Calculated properties

Crystal & Symmetry & System & Functional & Remark & Surface formation energy [J m-2] & experiment \\
\hline
trigonal Te(10-11) surface & - & slab thickness = 17.9 Å & revPBE+D3(BJ) & - & 0.93 & - \\
ZrO2 & Pca21 & (100) surface, 5.3 Å film & DFT (PBEsol) & doubtful: a label or description may not fit the structure that was computed & 1.29 & ZrO2 (amorphous): mean surface energy 0.5 J/m² (surface in air, drop solution calorimetry) \\
alpha-ReCsO$_4$(0 0 1) surface & No. 141 & slab thickness = 11.0 Å & DFT-LDA & doubtful: it includes the strain energy of another functional's geometry & 0.19 & - \\
ordered Hf$_{0.5}$Ti$_{0.5}$O$_2$(1 1 0) surface & No. 141 & slab thickness = 7.2 Å & PET-MAD-S 1.6 (machine-learned potential) & - & 1.16 & - \\
ordered Cs$_{0.5}$Na$_{0.5}$Au(1 1 0) surface & No. 123 & slab thickness = 11.1 Å & DFT (PBE) & - & 0.14 & - \\
ordered Zr$_{0.5}$Ti$_{0.5}$Si(0 1 0) surface & No. 31 & slab thickness = 20.1 Å & DFT (PBE) & doubtful: it includes the strain energy of another functional's geometry & 2.47 & - \\
rutile (TiO$_2$) & - & (1 1 0) surface, slab thickness = 16.1 Å & DFT (PBE) & doubtful: it includes the strain energy of another functional's geometry & 0.51 & TiO2 (rutile, P42/mnm): mean surface energy 2.2 J/m² (calorimetry) \\
rutile ZnF2 & P42/mnm & (110) surface, 13.6 Å film & DFT (PBE) & - & 0.37 & - \\
chalcopyrite AlCuS$_2$(1 1 0) surface & - & slab thickness = 3.8 Å & PET-MAD-S 1.6 (machine-learned potential) & - & 0.50 & - \\
WC-type NbN(11-20) surface & - & slab thickness = 7.4 Å & PW91 & doubtful: it includes the strain energy of another functional's geometry & 2.85 & - \\
cubic ZrN(1 1 0) surface & - & slab thickness = 9.7 Å & PET-OMat-S (machine-learned potential) & - & 2.25 & - \\
W$_2$VSi$_6$(0 0 1) surface & No. 69 & slab thickness = 20.4 Å & SevenNet-0 (machine-learned potential) & - & 1.31 & - \\